Calculations on the band of the skeletal bend at C bonded to O, two Ru and W (mixed with the skeletal bend at C bonded to O and W; skeletal bend at W bonded to five C and four Ru; the highest in wavenumber of 3 such; one mode per cell) at the reacting site before the step W(CO)5* → W(CO)4* + CO* (earlier: W(CO)6 dissociates at its bond to CO) on bare (0001)-oriented Ru (1.0 nm² per periodic cell) with GGA-PBEsol (remark: such values missed their lab check in r2SCAN+rVV10) yield a harmonic normal-mode frequency of 517 cm-1.

With GGA-PBEsol, we obtain for the band of the Hf-Cl stretch of Cl bonded to Hf (one mode per cell) at the reacting site after the step HfCl4 → HfCl3* + Cl* on bare GaN(10-10) (1.0 nm² cell) (remark: the product may have lower forms; less sure, as it couples to atoms that were held) a harmonic normal-mode frequency of 394 cm-1.

With GGA-PBEsol, we obtain for the band of the antisymmetric C-H stretch of CH3 bonded to N (the higher in wavenumber of 2 such; 9 modes per cell) at the reacting site after the step Zn-O-H* + Hf(NMe2)4 → Zn-O-Hf(NMe2)3* + HNMe2 (earlier: ZnMe2 binds at O-H and loses Me as CH4, then H2O replaces the grafted group's Me with OH, releasing CH4) on SiO2(101) (α-cristobalite, 4.9 single silanols/nm²) (1.6 nm² per periodic cell) (remark: such values missed their lab check in r2SCAN+rVV10; the product may have lower forms) an intensity-weighted average harmonic wavenumber of 2961 cm-1.

With rev-vdW-DF2, we obtain for the band of the O-H stretch of weakly hydrogen-bonded OH bonded to two Zr (2 modes per cell) at the reacting site after the step O-H* + HfCl4 → O-HfCl3* + HCl on hydroxylated monoclinic ZrO2(001) slab carrying 7.5 bridging OH groups per square nanometer (1.1 nm² per periodic cell) (remark: such values missed their lab check in r2SCAN+rVV10; the product may have lower forms) an intensity-weighted average harmonic wavenumber of 3601 cm-1.

Calculations on Al on Si's site next to Al on Si's site in Si2N2O (Cmc21) (charge 0, C1 symmetry, local vibrational mode: the 2nd highest of 2, mainly a stretch of N-Al, in a phonon gap) with r²SCAN (remark: its lab check passed, but had no case like this; a nearby empty level may soften the modes too much; may lie within the host's longitudinal optical band) yield a mode frequency (harmonic) of 796 cm-1.

With r2SCAN+rVV10, we obtain for the band of the bend of OH bonded to Ga and In (mixed with the torsion of OH bonded to Si; bend of OH bonded to two Zn; the 3rd highest in wavenumber of 5 such; 2 modes per cell) at the reacting site after the step O-SiH2(NEt2)* + H2O → O-SiH2(OH)* + HNEt2 (earlier: SiH2(NEt2)2 binds at O-H and loses NEt2 as HNEt2) on amorphous InGaZnO4 with 6.9 OH/nm² (1.2 nm² per periodic cell) (remark: such values missed their lab check in r2SCAN+rVV10; one small patch, and a learned potential made the glass; the product may have lower forms) an intensity-weighted average harmonic wavenumber of 864 cm-1 and a harmonic frequency of the deuterated isotopologue (D replacing H) of 647 cm-1.

With GGA-PBEsol, we obtain for the band of the Ge-H stretch of GeH bonded to three Ge (2 modes per cell) beside the reacting site before the step H2S(g) → SH* + H* (at two bonded surface atoms (bare Ge and bare Ge)) on otherwise H-saturated Ge(110) surface (1.4 nm² per periodic cell) an intensity-weighted average harmonic wavenumber of 1971 cm-1.

With r²SCAN, we obtain for the Si_Zn-Na_Zn associate in wurtzite zinc oxide (charge +1, C1 symmetry, local vibrational mode: the 2nd highest of 4) (remark: its lab check passed, but had no case like this) a mode frequency (harmonic) of 826 cm-1, a harmonic frequency with the defect's ²⁸Si replaced by ³⁰Si of 814 cm-1 and a harmonic wavenumber after ¹⁶O → ¹⁸O isotopic substitution of one oxygen atom 1.67 Å from the defect's silicon of 810 cm-1.

Calculations on the band of the N-H stretch of weakly hydrogen-bonded NH2 bonded to Hf and Si (the lower in wavenumber of 2 such; one mode per cell) at the reacting site after the step N-H* + HfBr4 → N-HfBr3* + HBr on β-phase Si3N4 (0001) surface with areal densities of 6.0 NH2/nm² and 6.0 NH/nm² (1.5 nm² per periodic cell) with GGA-PBEsol (remark: such values missed their lab check in r2SCAN+rVV10; the product may have lower forms) yield a harmonic normal-mode frequency of 3182 cm-1.

Calculations on the band of the In-Cl stretch of Cl bonded to In (one mode per cell) at the reacting site after the step HfCl4 → HfCl3* + Cl* on bare InP(110) surface with no adsorbates (1.5 nm² per periodic cell) with r2SCAN+rVV10 (remark: noisy force constants; the product may have lower forms) yield a harmonic normal-mode frequency of 322 cm-1.

Calculations on the Ti_Mo-N_S associate in molybdenite (molybdenum disulfide) (P63/mmc, no. 194) (2H polytype, at the measured lattice, charge -1, Cs symmetry, local vibrational mode: the highest of 5) with GGA-PBEsol yield a mode frequency (harmonic) of 612 cm-1.

Calculations on the band of the rock of CH2 bonded to C and Ir (mixed with the skeletal bend at C bonded to three C and Pt; one mode per cell) at the reacting site after the step Pt(MeCp)Me3 → C9H15Pt* + H* (Pt(MeCp)Me3 dissociates at a C-H bond of the ring's methyl) on Ir(111) with 0.25 ML of O in fcc hollows, (2×2) (1.0 nm² per periodic cell) with GGA-PBEsol (remark: such values missed their lab check in r2SCAN+rVV10; the product may have lower forms; less sure, as it couples to atoms that were held) yield a harmonic normal-mode frequency of 333 cm-1.

With rev-vdW-DF2, we obtain for the band of the antisymmetric deformation of CH3 bonded to C (2 modes per cell) at the reacting site after the step O-SiMe3* + ZnEt2 → O-ZnEt* + SiMe3Et (earlier: SiMe3(NMe2) binds at O-H and loses NMe2 as HNMe2) on hydroxylated α-Al2O3(0001), with 15.3 bridging OH per nm² (1.4 nm² cell) (remark: such values missed their lab check in r2SCAN+rVV10; the product may have lower forms) an intensity-weighted average harmonic wavenumber of 1443 cm-1.

Calculations on the Mg_Si-B_Si associate in 4H-silicon carbide (4H polytype, charge -1, C1 symmetry, local vibrational mode: the 2nd highest of 3, in a phonon gap) with PBEsol at r2SCAN's lattice (remark: its lab check passed, but had no case like this; the ground state's spin is unsure) yield a mode frequency (harmonic) of 687 cm-1.

With r2SCAN+rVV10, we obtain for the band of the scissor of CH2 bonded to C and three Mo (one mode per cell) at the reacting site after the step Et* → CH2=CH2* + H* (earlier: Et is adsorbed alone) on bare (110)-oriented Mo (1.1 nm² per periodic cell) (remark: such values missed their lab check in r2SCAN+rVV10; the product may have lower forms) a harmonic normal-mode frequency of 1430 cm-1.

With r²SCAN, we obtain for N on Te's site next to a vacancy of Te in ZnTe (F-43m) (charge +1, Cs symmetry, local vibrational mode: the 2nd highest of 6 found about its light atoms) (remark: the structure may be metastable in r2SCAN; further local modes may be missing) a mode frequency (harmonic) of 517 cm-1, a harmonic wavenumber for a supercell of 64 lattice sites with single-k-point sampling of 519 cm-1 and a harmonic vibrational frequency with the defect's ¹⁴N replaced by ¹⁵N of 501 cm-1.

Calculations on the band of the Hf-O stretch of O bonded to three Hf (mixed with the antisymmetric Hf-O stretch of OH bonded to two Hf; antisymmetric Hf-O stretch of O bonded to three Hf; the higher in wavenumber of 2 such; one mode per cell) at the reacting site after the step O-H* + O-HfCl3* → (O)2HfCl2* + HCl (earlier: HfCl4 binds at O-H and loses Cl as HCl; one surface proton had also moved) on hydroxylated monoclinic HfO2(001) slab carrying 7.6 bridging OH groups per square nanometer (1.1 nm² per periodic cell) with r2SCAN+rVV10 (remark: such values missed their lab check in r2SCAN+rVV10; the product may have lower forms; less sure, as it couples to atoms that were held) yield a harmonic normal-mode frequency of 450 cm-1.

With r²SCAN, we obtain for the O_i-Si_In associate in bixbyite indium oxide (Ia-3, no. 206) (charge -1, C1 symmetry, local vibrational mode: the 4th highest of 6 found about its light atoms, mainly a stretch of O-Si) (remark: its lab check passed, but had no case like this; further local modes may be missing) a mode frequency (harmonic) of 801 cm-1, a harmonic frequency with the defect's ²⁸Si replaced by ³⁰Si of 797 cm-1 and a harmonic wavenumber after ¹⁶O → ¹⁸O isotopic substitution of one oxygen atom 1.66 Å from the defect's silicon of 775 cm-1.

Calculations on the band of the wag of SiH2 bonded to Cl and Si (one mode per cell) at the reacting site after the step SiH2Cl2(g) → SiH2Cl* + Cl* (at two neighbouring top atoms (bare Si and bare Si)) on otherwise H-saturated Si(111) surface (1.2 nm² per periodic cell) with GGA-PBEsol (remark: the product may have lower forms) yield a harmonic normal-mode frequency of 757 cm-1.

Calculations on the band of the umbrella of CH3 bonded to N (mixed with the antisymmetric deformation of CH3 bonded to Si; 2 modes per cell) at the reacting site after the step SiMe3(NMe2) → SiMe3* + NMe2* on bare InAs(110) surface with no adsorbates (1.6 nm² per periodic cell) with GGA-PBEsol (remark: the product may have lower forms) yield an intensity-weighted average harmonic wavenumber of 1366 cm-1.

With PBEsol at r2SCAN's lattice, we obtain for the Na_Zn-Al_Zn associate in zinc blende ZnS (F-43m, no. 216) (charge 0, Cs symmetry, local vibrational mode: the 2nd highest of 5 found about its light atoms, mainly a stretch of S-Al) (remark: the defect has a further local mode, which wasn't calculated) a harmonic wavenumber for a supercell of 64 lattice sites with single-k-point sampling of 420 cm-1.